According to r²SCAN, monoclinic NaNi2O4 (P2/m) has a volume per atom of 11 Å³/atom.
At the r²SCAN+rVV10 level, orthorhombic Ba3CdGa (Cmcm) shows a volume per atom of 40 Å³/atom.
At the r²SCANh level, trigonal copper barium tin sulfide (P3_121) shows a volume per atom of 23 Å³/atom.
At the r²SCAN+rVV10 level, tetragonal BiGaSn2 (I-42d) shows a volume per atom of 33 Å³/atom.
According to r²SCAN, tetragonal CoCu16S32Sn8Zn7 (I-4) has a volume per atom of 20 Å³/atom.
According to r²SCAN+rVV10, FeRh2Se4 (C2/m) has a volume per atom of 19 Å³/atom.
According to r²SCAN, tetragonal CaPd6Sc5 (P4/mmm) has a volume per atom of 18 Å³/atom.
According to r²SCAN, rhombohedral AlAsCdSe (R3m) has a volume per atom of 25 Å³/atom.
According to r²SCAN, tetragonal Ge8Pd21 (I4_1/a) has a volume per atom of 15 Å³/atom.
According to r²SCAN+U, orthorhombic In2O7V2 (Pnma) has a volume per atom of 11 Å³/atom.
At the r²SCAN+rVV10 level, tetragonal BeC2Y2 (I4/mmm) shows a volume per atom of 15 Å³/atom.
According to HSE06, orthorhombic AsCa2InN4 (Pmn2_1) has a volume per atom of 15 Å³/atom.